Calculated properties

Calculations on grain boundary diffusion of Ti along the Σ5 (310)[001] symmetric tilt grain boundary in fcc Rh with PBEsol (remark: the same calculation in r2SCAN missed its lab check; may depend on the cell's width) yield an energy barrier for Ti interstitial or interstitialcy migration along [001] of 0.46 eV and an energy barrier for Ti interstitial or interstitialcy migration along [1-30] of 0.50 eV.